We ran r2SCAN+rVV10 on monoclinic Ba₂TiSe₄ [P2₁/m] (at a temperature of 300 K) and found that its κ_L ∥ a (within one 100 nm grain) is 0.62 W m⁻¹ K⁻¹, its lattice thermal conductivity κ_L of an individual 100 nm crystallite along the b axis is 0.71 W m⁻¹ K⁻¹ and its κ_L along c in a single 100 nm grain is 0.75 W m⁻¹ K⁻¹.
We ran r²SCAN on SbO2F [C2/c] (at 300 K) and found that its κ_L ∥ a (within one 100 nm grain) is 11 W m⁻¹ K⁻¹, its lattice thermal conductivity κ_L of an individual 100 nm crystallite along the b axis is 11 W m⁻¹ K⁻¹ and its κ_L along c in a single 100 nm grain is 15 W m⁻¹ K⁻¹.
When rhombohedral PbNiF₆ [R3̄] (at a temperature of 300 K) is calculated with r2SCAN+U, the κ_L ∥ a (within one 100 nm grain) is 3.4 W m⁻¹ K⁻¹, the lattice thermal conductivity κ_L of an individual 100 nm crystallite along the b axis is 3.4 W m⁻¹ K⁻¹ and the κ_L along c in a single 100 nm grain is 4.7 W m⁻¹ K⁻¹.
We ran r²SCAN on trigonal Pd₂ZrO₆ [P3̄1m] (at a temperature of 300 K) and found that its κ_L ∥ a (within one 100 nm grain) is 14 W m⁻¹ K⁻¹, its lattice thermal conductivity κ_L of an individual 100 nm crystallite along the b axis is 14 W m⁻¹ K⁻¹ and its κ_L along c in a single 100 nm grain is 10 W m⁻¹ K⁻¹.
We ran r²SCAN on tetragonal Sr₂FeCrAsO₃ [P4/nmm] (at a temperature of 600 K) and found that its κ_L ∥ a (within one 100 nm grain) is 2.8 W m⁻¹ K⁻¹, its lattice thermal conductivity κ_L of an individual 100 nm crystallite along the b axis is 2.8 W m⁻¹ K⁻¹ and its κ_L along c in a single 100 nm grain is 1.1 W m⁻¹ K⁻¹.
When olivine Mn₂GeO₄ (at a temperature of 300 K) is calculated with r2SCAN+U, the κ_L ∥ a (within one 100 nm grain) is 1.8 W m⁻¹ K⁻¹, the lattice thermal conductivity κ_L of an individual 100 nm crystallite along the b axis is 3.5 W m⁻¹ K⁻¹ and the κ_L along c in a single 100 nm grain is 3.2 W m⁻¹ K⁻¹.
We ran r2SCAN+U on trigonal BiFeSbO₆ [P3̄] (at a temperature of 600 K) and found that its κ_L ∥ a (within one 100 nm grain) is 2.4 W m⁻¹ K⁻¹, its lattice thermal conductivity κ_L of an individual 100 nm crystallite along the b axis is 2.4 W m⁻¹ K⁻¹ and its κ_L along c in a single 100 nm grain is 2.0 W m⁻¹ K⁻¹.
We ran r²SCAN on orthorhombic Y₂RhSbO₇ [Imma] (at a temperature of 300 K) and found that its κ_L ∥ a (within one 100 nm grain) is 4.1 W m⁻¹ K⁻¹, its lattice thermal conductivity κ_L of an individual 100 nm crystallite along the b axis is 4.7 W m⁻¹ K⁻¹ and its κ_L along c in a single 100 nm grain is 4.2 W m⁻¹ K⁻¹.
When MgCd2Se3 [Imm2] (at 300 K) is calculated with r2SCAN+rVV10, the κ_L ∥ a (within one 100 nm grain) is 3.1 W m⁻¹ K⁻¹, the lattice thermal conductivity κ_L of an individual 100 nm crystallite along the b axis is 2.1 W m⁻¹ K⁻¹ and the κ_L along c in a single 100 nm grain is 2.3 W m⁻¹ K⁻¹.
When tetragonal MgNiO₂ [P4/mmm] (at a temperature of 300 K) is calculated with r2SCAN+U, the κ_L ∥ a (within one 100 nm grain) is 21 W m⁻¹ K⁻¹, the lattice thermal conductivity κ_L of an individual 100 nm crystallite along the b axis is 21 W m⁻¹ K⁻¹ and the κ_L along c in a single 100 nm grain is 15 W m⁻¹ K⁻¹.
We ran r²SCAN on post-perovskite MgGeO₃ (at a temperature of 300 K) and found that its κ_L ∥ a (within one 100 nm grain) is 7.0 W m⁻¹ K⁻¹, its lattice thermal conductivity κ_L of an individual 100 nm crystallite along the b axis is 2.4 W m⁻¹ K⁻¹ and its κ_L along c in a single 100 nm grain is 5.1 W m⁻¹ K⁻¹.
We ran r²SCAN on monoclinic Nd₄N₂Se₃ [C2/c] (at a temperature of 600 K) and found that its κ_L ∥ a (within one 100 nm grain) is 0.85 W m⁻¹ K⁻¹, its lattice thermal conductivity κ_L of an individual 100 nm crystallite along the b axis is 1.0 W m⁻¹ K⁻¹ and its κ_L along c in a single 100 nm grain is 0.99 W m⁻¹ K⁻¹.
We ran r²SCAN on rhombohedral Ca₂BiSbO₆ [R3] (at a temperature of 600 K) and found that its κ_L ∥ a (within one 100 nm grain) is 1.8 W m⁻¹ K⁻¹, its lattice thermal conductivity κ_L of an individual 100 nm crystallite along the b axis is 1.8 W m⁻¹ K⁻¹ and its κ_L along c in a single 100 nm grain is 1.5 W m⁻¹ K⁻¹.
When La3ScO6 [Cmc21] (at 600 K) is calculated with r²SCAN, the κ_L ∥ a (within one 100 nm grain) is 1.4 W m⁻¹ K⁻¹, the lattice thermal conductivity κ_L of an individual 100 nm crystallite along the b axis is 1.2 W m⁻¹ K⁻¹ and the κ_L along c in a single 100 nm grain is 1.7 W m⁻¹ K⁻¹.
When trigonal Li₂ZrF₆ [P3̄1m] (at a temperature of 300 K) is calculated with r²SCAN, the κ_L ∥ a (within one 100 nm grain) is 2.9 W m⁻¹ K⁻¹, the lattice thermal conductivity κ_L of an individual 100 nm crystallite along the b axis is 2.9 W m⁻¹ K⁻¹ and the κ_L along c in a single 100 nm grain is 3.6 W m⁻¹ K⁻¹.
We ran r²SCAN on tetragonal NaMnAs [P4/nmm] (at a temperature of 300 K) and found that its κ_L ∥ a (within one 100 nm grain) is 4.2 W m⁻¹ K⁻¹, its lattice thermal conductivity κ_L of an individual 100 nm crystallite along the b axis is 4.2 W m⁻¹ K⁻¹ and its κ_L along c in a single 100 nm grain is 1.7 W m⁻¹ K⁻¹.
When monoclinic Sr₂B₂O₅ [P2₁/c] (at a temperature of 600 K) is calculated with r²SCAN, the κ_L ∥ a (within one 100 nm grain) is 1.3 W m⁻¹ K⁻¹, the lattice thermal conductivity κ_L of an individual 100 nm crystallite along the b axis is 1.3 W m⁻¹ K⁻¹ and the κ_L along c in a single 100 nm grain is 1.1 W m⁻¹ K⁻¹.
When CaSb2Te4 [R-3m] (at 300 K) is calculated with r2SCAN+rVV10, the κ_L ∥ a (within one 100 nm grain) is 2.1 W m⁻¹ K⁻¹, the lattice thermal conductivity κ_L of an individual 100 nm crystallite along the b axis is 2.1 W m⁻¹ K⁻¹ and the κ_L along c in a single 100 nm grain is 0.56 W m⁻¹ K⁻¹.
We ran r²SCAN on orthorhombic Tb₂TiO₅ (at a temperature of 300 K) and found that its κ_L ∥ a (within one 100 nm grain) is 3.1 W m⁻¹ K⁻¹, its lattice thermal conductivity κ_L of an individual 100 nm crystallite along the b axis is 6.3 W m⁻¹ K⁻¹ and its κ_L along c in a single 100 nm grain is 3.3 W m⁻¹ K⁻¹.
When monoclinic Zn₃TeSe₂ [Cc] (at a temperature of 300 K) is calculated with r2SCAN+rVV10, the κ_L ∥ a (within one 100 nm grain) is 5.3 W m⁻¹ K⁻¹, the lattice thermal conductivity κ_L of an individual 100 nm crystallite along the b axis is 4.8 W m⁻¹ K⁻¹ and the κ_L along c in a single 100 nm grain is 5.4 W m⁻¹ K⁻¹.
We ran r²SCAN on calcite-type GaBO₃ (at a temperature of 300 K) and found that its κ_L ∥ a (within one 100 nm grain) is 12 W m⁻¹ K⁻¹, its lattice thermal conductivity κ_L of an individual 100 nm crystallite along the b axis is 12 W m⁻¹ K⁻¹ and its κ_L along c in a single 100 nm grain is 10 W m⁻¹ K⁻¹.
We ran r2SCAN+rVV10 on Cs2CaThTe4 [P2/m] (at 300 K) and found that its κ_L ∥ a (within one 100 nm grain) is 0.98 W m⁻¹ K⁻¹, its lattice thermal conductivity κ_L of an individual 100 nm crystallite along the b axis is 1.3 W m⁻¹ K⁻¹ and its κ_L along c in a single 100 nm grain is 1.1 W m⁻¹ K⁻¹.
When orthorhombic YWB₄ [Pbam] (at a temperature of 300 K) is calculated with r²SCAN, the κ_L ∥ a (within one 100 nm grain) is 13 W m⁻¹ K⁻¹, the lattice thermal conductivity κ_L of an individual 100 nm crystallite along the b axis is 11 W m⁻¹ K⁻¹ and the κ_L along c in a single 100 nm grain is 16 W m⁻¹ K⁻¹.
When Ba5(BO3)3F [Pnma] (at 300 K) is calculated with r²SCAN, the κ_L ∥ a (within one 100 nm grain) is 0.85 W m⁻¹ K⁻¹, the lattice thermal conductivity κ_L of an individual 100 nm crystallite along the b axis is 0.76 W m⁻¹ K⁻¹ and the κ_L along c in a single 100 nm grain is 0.82 W m⁻¹ K⁻¹.
We ran r²SCAN on tetragonal Gd₂Ge₂O₇ [P4₁2₁2] (at a temperature of 300 K) and found that its κ_L ∥ a (within one 100 nm grain) is 2.3 W m⁻¹ K⁻¹, its lattice thermal conductivity κ_L of an individual 100 nm crystallite along the b axis is 2.3 W m⁻¹ K⁻¹ and its κ_L along c in a single 100 nm grain is 2.6 W m⁻¹ K⁻¹.
When trigonal YSc₂N₃ [P3̄m1] (at a temperature of 300 K) is calculated with r²SCAN, the κ_L ∥ a (within one 100 nm grain) is 11 W m⁻¹ K⁻¹, the lattice thermal conductivity κ_L of an individual 100 nm crystallite along the b axis is 11 W m⁻¹ K⁻¹ and the κ_L along c in a single 100 nm grain is 8.5 W m⁻¹ K⁻¹.
When monoclinic Na₃Mn₂SbO₆ [C2/m] (at a temperature of 300 K) is calculated with r2SCAN+U, the κ_L ∥ a (within one 100 nm grain) is 4.4 W m⁻¹ K⁻¹, the lattice thermal conductivity κ_L of an individual 100 nm crystallite along the b axis is 4.1 W m⁻¹ K⁻¹ and the κ_L along c in a single 100 nm grain is 3.1 W m⁻¹ K⁻¹.
When trigonal BiCoRuO₆ [P312] (at a temperature of 600 K) is calculated with r2SCAN+U (remark: metallic, and in good metals electrons carry most of the heat; the lattice part leaves out scattering by electrons, so may be too high), the κ_L ∥ a (within one 100 nm grain) is 2.4 W m⁻¹ K⁻¹, the lattice thermal conductivity κ_L of an individual 100 nm crystallite along the b axis is 2.4 W m⁻¹ K⁻¹ and the κ_L along c in a single 100 nm grain is 1.9 W m⁻¹ K⁻¹.
When orthorhombic K₂Se₃ [Cmc2₁] (at a temperature of 300 K) is calculated with r2SCAN+rVV10, the κ_L ∥ a (within one 100 nm grain) is 0.79 W m⁻¹ K⁻¹, the lattice thermal conductivity κ_L of an individual 100 nm crystallite along the b axis is 0.58 W m⁻¹ K⁻¹ and the κ_L along c in a single 100 nm grain is 0.62 W m⁻¹ K⁻¹.
When ErMnO3 [Pnma] (at 600 K) is calculated with r2SCAN+U, the κ_L ∥ a (within one 100 nm grain) is 2.1 W m⁻¹ K⁻¹, the lattice thermal conductivity κ_L of an individual 100 nm crystallite along the b axis is 2.8 W m⁻¹ K⁻¹ and the κ_L along c in a single 100 nm grain is 2.3 W m⁻¹ K⁻¹.
We ran r²SCAN on triclinic CaBi₆O₄(PO₄)₄ [P1̄] (at a temperature of 300 K) and found that its κ_L ∥ a (within one 100 nm grain) is 1.0 W m⁻¹ K⁻¹, its lattice thermal conductivity κ_L of an individual 100 nm crystallite along the b axis is 0.97 W m⁻¹ K⁻¹ and its κ_L along c in a single 100 nm grain is 0.97 W m⁻¹ K⁻¹.
When type-IV clathrate Si [P6/mmm] (at 300 K) is calculated with r²SCAN, the κ_L ∥ a (within one 100 nm grain) is 9.6 W m⁻¹ K⁻¹, the lattice thermal conductivity κ_L of an individual 100 nm crystallite along the b axis is 9.6 W m⁻¹ K⁻¹ and the κ_L along c in a single 100 nm grain is 10 W m⁻¹ K⁻¹.